α-cristobalite SiO2(101) with 4.9 single silanols per nm², surface O atom (bonded to Si, and to Si of the adsorbate; level with the adsorbate-free surface's top heavy atom) beside the adsorbed product of the step O-SiMe2(NMe2)* + H → O-SiMe2(NMeCH2)* + H2 (earlier: SiMe2(NMe2)2 binds at O-H and loses NMe2 as HNMe2), coverage 0.61 per nm² / HSE06 ΔSCF on r2SCAN+rVV10 geometries (remark: its lab check passed, but had no case like this; the product may have lower forms) / binding energy Eb of the oxygen 1s level with respect to the vacuum level of the surface without adsorbates (calibrated to one measured line) 537.62 eV / O 1s core-level shift with respect to the substrate line -0.34 eV
bare (0001) surface of α-Al2O3, surface O atom (bonded to 3 Al, and to Ga of the adsorbate; 0.1 Å below the adsorbate-free surface's top heavy atom) beside intact adsorbed GaEt3, surface concentration Γ = 0.73 nm⁻² / r2SCAN ΔSCF on r2SCAN+rVV10 geometries (remark: its lab check passed, but had no case like this; at best metastable, as a reacted form is lower) / binding energy Eb of the oxygen 1s level with respect to the vacuum level of the surface without adsorbates (calibrated to one measured line) 535.98 eV / O 1s core-level shift with respect to the substrate line 0.64 eV / initial-state term of ΔEB(O 1s) relative to the substrate line 0.70 eV / screening component of the substrate-referenced oxygen 1s binding-energy shift -0.06 eV